DFT results

InAl(BO$_3$)$_2$ (R-3) was studied in HSE, where its calculated band gap equals 6.04 eV.
Within HSE, AuHS (C2/m) is found to have a calculated band gap of 1.97 eV.
Within r²SCAN, LiRa$_5$Au (P-6m2) is found to have a calculated band gap of 0.00 eV.
Within r²SCAN, SnF3 (R-3) is found to have a calculated band gap of 3.65 eV.
calcite-type zinc carbonate was studied in DD-r2SCANH with spin-orbit coupling, where its calculated band gap equals 7.67 eV.
Cs$_3$HgH$_4$Cl (I4/mcm) was studied in r2SCAN+rVV10, where its calculated band gap equals 3.61 eV.
La$_2$YAl$_2$ (P4/mbm) was studied in r²SCAN, where its calculated band gap equals 0.00 eV.
Within HSE, MnCl3 (R3) is found to have a calculated band gap of 1.55 eV.